SnP₂O₃Cl₈(010) (P1̄, #2), terminated by Cl over Cl, Cl and Cl by r2SCAN+rVV10 → surface energy 0.10 J/m²
ZrCuKSe₃(010) (Cmcm, #63), terminated by a half layer of K over 2 Se by r2SCAN → surface energy 0.30 J/m²
Pt₃Ca₂O₈(0001) (R3̄m, #166), terminated by Ca over 3 O by r2SCAN → surface energy 0.95 J/m²
Rh₅Sr₈(100) (Pm3̄m, #221), terminated by a half layer of Rh over 4 Sr by r2SCAN → surface energy 0.73 J/m²
Nb2InC MAX phase (P63/mmc), (10-10) surface, ending in In (out of Nb2In) over 2 Nb (out of Nb2In) and 2 C by r2SCAN → surface energy 1.82 J/m²
GaZn₂Rh₄Zr(101) (P4/mmm, #123), terminated by a half layer of Zn over Rh by r2SCAN → surface energy 2.25 J/m²
Al₂Pt₇Ca₃(101̄1) (R3̄m, #166), terminated by a half layer of Ca over Pt by r2SCAN → surface energy 1.42 J/m²
MoKCs₂F₆(111) (Fm3̄m, #225), terminated by a half layer of K over Cs by r2SCAN+U → surface energy 0.38 J/m²
NaZr2AsTe2 (R-3m), (0001) surface, ending in half a plane of Na over Te by r2SCAN+rVV10 → surface energy 0.63 J/m²
Ag₂Te₂S(001) (C2/m, #12), terminated by S over Ag by r2SCAN+rVV10 → surface energy 0.35 J/m²
Fe₂Ba₃Ge₄O₁₄(100) (C2, #5), terminated by a half layer of BaFe₂ over 2 O by r2SCAN+U → surface energy 1.28 J/m²
TiGeTe₆(201̄) (C2/m, #12), terminated by Te over Te and Te by r2SCAN+rVV10 → surface energy 0.19 J/m²
Nb2PS10 (P21212), (021) surface, ending in P over S, S and 8 S by r2SCAN+rVV10 → surface energy 0.27 J/m²
double perovskite ReCaSr₂O₆(010), terminated by O over O and Sr by r2SCAN → surface energy 1.04 J/m²
YAgTeS (R-3m), (0001) surface, ending in Ag over Te by r2SCAN+rVV10 → surface energy 0.60 J/m²
LiMgN₂H₁₈B₃(101̄0) (P6₃/m, #176), terminated by 2 H over H by r2SCAN → surface energy 0.25 J/m²
RuSbS(100) (P2₁/c, #14), terminated by Sb over Ru by r2SCAN → surface energy 1.18 J/m²
GdLiCl₄(001) (I4₁/a, #88), terminated by 2 Cl over LiGd by r2SCAN → surface energy 0.26 J/m²
ZnH₂Se₂O₈(001) (P2₁/c, #14), terminated by O over H, O (out of SeO), Se (out of SeO), O and O by r2SCAN → surface energy 0.30 J/m²
AuCuCaSi₂(001) (I4̄m2, #119), terminated by a half layer of Ca over Si by r2SCAN → surface energy 1.55 J/m²
MoWS₄(010) (Amm2, #38), terminated by 2 S over WMo by r2SCAN+rVV10 → surface energy 0.18 J/m²
Sc5Pd4Si6 (Immm), (001) surface, ending in Sc over 2 Pd by r2SCAN → surface energy 1.84 J/m²
InPd₅As(100) (P4/mmm, #123), terminated by a half layer of Pd₂In over Pd₃As by r2SCAN → surface energy 1.39 J/m²
Au₅Mn₂(112) (C2/m, #12), terminated by Au5Mn2 over Au5Mn2 by r2SCAN → surface energy 1.07 J/m²